DFT results

When CuAu-ordered In0.5Ga0.5Sb (P-4m2) is calculated with revPBE (remark: doubtful: it includes the strain energy of another functional's geometry), the ΔE_f is -0.16 eV per atom.

We ran LDA on ordered Nb0.5Ta0.5C (P4/mmm) and found that its ΔE_f is -0.68 eV per atom.

When Ag6AuPd (P4/mmm) (-1.6% biaxial strain in the (001) plane) is calculated with PBEsol, the density of states within about 0.2 eV of the Fermi energy is 0.214 states/eV per atom, the total energy per atom referenced to zero strain is 3.227 meV atom⁻¹ and the ⟨σ_∥⟩ (tension positive) is -1.908 GPa.

We ran LAK on InTlZn4Sr2 (R-3m) (on the lattice of Sr2Hg4TlIn) and found that its calculated E_g is 0.00 eV.

When SnCO4 (C2) (at 7.5 GPa) is calculated with PBEsol, the ρ is 5.486 g/cm3, the mean NN distance is 1.592 angstrom and the Sn-site bond length averaged over the 4 nearest neighbours is 2.077 angstrom.

When L12 Au3Ag (Pm-3m) (+1.5% biaxial strain in the (001) plane, other dimensions held) is calculated with SevenNet-l3i5 (machine-learned potential), the total energy per atom referenced to zero strain is 6.146 meV atom⁻¹ and the ⟨σ_∥⟩ (tension positive) is 3.483 GPa.

We ran PBEsol on cubic BaTiO3 (Pm-3m) (+2.4% biaxial strain in the (001) plane) and found that its calculated E_g is 1.64 eV. When unstrained BaTiO3 (Pm-3m) is measured, the band gap is 3.41 eV (thermal gap from high-temperature equilibrium conductivity (above 600 C), conductivity minimum vs PO2).

We ran LDA on SnCSi6 (P-42m) (+1.5% uniaxial strain along [001]) and found that its total energy per atom referenced to zero strain is 1.357 meV atom⁻¹ and its applied uniaxial stress (σ > 0 for tension) is 1.623 GPa.